[LDA] PtSeS in P2/m, no. 10 (remark: doubtful: it includes the strain energy of another functional's geometry): alloy formation enthalpy from the R-3m parent compounds PtS₂ and PtSe₂ = 4.199 meV/atom